Calculated properties

## gas-phase ligand-exchange reaction HfH3Cl + BH3 → HfH4 + BH2Cl
ωB97X-D3(BJ) results
Hf-H distance (new bond, first product): 1.85 angstrom
Hf-H Mayer BO (bond formed, product 1): 0.96
Hirshfeld charge of Hf in the first product: 0.76 e

## gas-phase reaction Hf(CH3O)(MeCp)2(CH3) + SiH(NH2)3 → HfH(CH3O)(MeCp)(CH3) + Si(NH2)3(cyclo[C(CH3)CHCHCHCH]), second reactant: a molecular model of a hydride on nitride; surface modeled: silicon nitride
ωB97X-D3(BJ) results
Hf-H distance (new bond, first product): 1.87 angstrom
Hf-H Mayer BO (bond formed, product 1): 0.96
Hirshfeld charge of Hf in the first product: 0.61 e
distance between the newly bonded Si and C atoms in the second product: 1.92 angstrom
Mayer bond order between the newly bonded Si and C atoms in the second product: 0.86
Hirshfeld charge on Si in the second product: 0.45 e